Computed values

formula & space group & theory & result \\
\hline
SrLa₅Se₆ & C2/m, monoclinic & r2SCAN+rVV10 & average Sr Bader charge 1.41 e; average La Bader charge 1.56 e; average Se Bader charge -1.53 e \\
Na2PtO3 & Fddd & DFT (r2SCAN) & average Na Bader charge 0.87 e; average Pt Bader charge 1.50 e; average O Bader charge -1.08 e \\
Ti₂CuAl₃ & R3̄m, rhombohedral & DFT (r2SCAN) & average Ti Bader charge 1.03 e; average Cu Bader charge -2.34 e; average Al Bader charge 0.09 e \\
Tl₃In₂I₅ & C2/m, monoclinic & r2SCAN+rVV10 & average Tl Bader charge 0.58 e; average In Bader charge 0.63 e; average I Bader charge -0.60 e \\
Cu5Zn3 & P4/mmm & DFT (r2SCAN) & average Cu Bader charge -0.11 e; average Zn Bader charge 0.19 e \\
Pd₈AlGe₂ & C2/m, monoclinic & DFT (r2SCAN) & average Pd Bader charge -0.37 e; average Al Bader charge 1.91 e; average Ge Bader charge 0.53 e \\
Ca₆AuIn₅ & Cmmm, orthorhombic & DFT (r2SCAN) & average Ca Bader charge 1.32 e; average Au Bader charge -1.67 e; average In Bader charge -1.25 e \\
Hf₂ZrNi₂Pt₂As₄ & Pm, monoclinic & DFT (r2SCAN) & average Hf Bader charge 1.75 e; average Zr Bader charge 1.66 e; average Ni Bader charge -0.20 e; average Pt Bader charge -0.90 e; average As Bader charge -0.74 e \\
Ba₄GeAs₄ & P4₂/nmc, tetragonal & r2SCAN+rVV10 & average Ba Bader charge 1.33 e; average Ge Bader charge 0.27 e; average As Bader charge -1.39 e \\
Sr₃Pd₂Bi₄ & C2/m, monoclinic & r2SCAN+rVV10 & average Sr Bader charge 1.41 e; average Pd Bader charge -0.83 e; average Bi Bader charge -0.65 e \\
Pd₆In₂B & Fm3̄m, cubic & DFT (r2SCAN) & average Pd Bader charge -0.32 e; average In Bader charge 0.80 e; average B Bader charge 0.33 e \\
MgTiAuZn & F4̄3m, cubic & DFT (r2SCAN) & average Mg Bader charge 1.60 e; average Ti Bader charge 1.35 e; average Au Bader charge -2.15 e; average Zn Bader charge -0.79 e \\
CeOs₂Si₂ & I4/mmm, tetragonal & DFT (r2SCAN) & average Ce Bader charge 1.60 e; average Os Bader charge -1.43 e; average Si Bader charge 0.63 e \\
BaPd₃Bi₂ & C2/m, monoclinic & DFT (r2SCAN) & average Ba Bader charge 1.30 e; average Pd Bader charge -0.46 e; average Bi Bader charge 0.05 e \\
GdNi₅ & P6/mmm, hexagonal & DFT (r2SCAN) & average Gd Bader charge 1.56 e; average Ni Bader charge -0.31 e \\
TlMgIn₂Br₅ & Cmc2₁, orthorhombic & r2SCAN+rVV10 & average Tl Bader charge 0.63 e; average Mg Bader charge 1.71 e; average In Bader charge 0.71 e; average Br Bader charge -0.75 e \\
BaSn₂ & P6₃/mmc, hexagonal & DFT (r2SCAN) & average Ba Bader charge 1.24 e; average Sn Bader charge -0.62 e \\
MgTaRhIr & I4̄m2, tetragonal & DFT (r2SCAN) & average Mg Bader charge 1.61 e; average Ta Bader charge 1.47 e; average Rh Bader charge -1.19 e; average Ir Bader charge -1.89 e \\
Sc₂Pt₅Zn & Pbam, orthorhombic & DFT (r2SCAN) & average Sc Bader charge 1.71 e; average Pt Bader charge -0.77 e; average Zn Bader charge 0.45 e \\
RuIr3O8 & Immm & DFT (r2SCAN) & average Ru Bader charge 1.83 e; average Ir Bader charge 1.87 e; average O Bader charge -0.93 e \\
MgGe₂Br₆ & C2/m, monoclinic & r2SCAN+rVV10 & average Mg Bader charge 1.71 e; average Ge Bader charge 1.00 e; average Br Bader charge -0.62 e \\
Sr₃Ge₂P₄ & P2₁/c, monoclinic & r2SCAN+rVV10 & average Sr Bader charge 1.45 e; average Ge Bader charge 0.52 e; average P Bader charge -1.35 e \\
Rb₄La₃PuO₈ & R3̄m, rhombohedral & r2SCAN+U & average Rb Bader charge 0.80 e; average La Bader charge 2.04 e; average Pu Bader charge 2.03 e; average O Bader charge -1.42 e \\
C₁₈H₂₆Cl₂N₂ & P1̄, triclinic & r2SCAN+rVV10 & average C Bader charge 0.12 e; average H Bader charge 0.08 e; average N Bader charge -1.37 e; average Cl Bader charge -0.78 e \\
GaTeSe₂ & P1, triclinic & r2SCAN+rVV10 & average Ga Bader charge 1.01 e; average Te Bader charge 0.23 e; average Se Bader charge -0.62 e \\
Cm₅Nb₂O₁₂ & C2/m, monoclinic & DFT (r2SCAN) & Bader partial charge averaged over Cm sites 2.13 e; average Nb Bader charge 2.62 e; average O Bader charge -1.32 e \\
Na2Tl3InI6 & C2/m & r2SCAN+rVV10 & average Na Bader charge 0.87 e; average Tl Bader charge 0.59 e; average In Bader charge 0.62 e; average I Bader charge -0.69 e \\
Li₃NiOF₃ & P4/mmm, tetragonal & r2SCAN+U & average Li Bader charge 0.91 e; average Ni Bader charge 1.32 e; average O Bader charge -1.37 e; average F Bader charge -0.89 e \\
Sc₄ZrRu₅ & P4/mmm, tetragonal & DFT (r2SCAN) & average Sc Bader charge 1.49 e; average Zr Bader charge 1.51 e; average Ru Bader charge -1.49 e \\
Nb₆Al₇ & R3̄m, rhombohedral & DFT (r2SCAN) & average Nb Bader charge 0.27 e; average Al Bader charge -0.23 e \\
Sc₃MnFe₈ & R3m, rhombohedral & DFT (r2SCAN) & average Sc Bader charge 1.45 e; average Mn Bader charge 0.28 e; average Fe Bader charge -0.58 e \\
SrIr2Zn2 & I4/mmm & DFT (r2SCAN) & average Sr Bader charge 1.42 e; average Ir Bader charge -1.00 e; average Zn Bader charge 0.29 e \\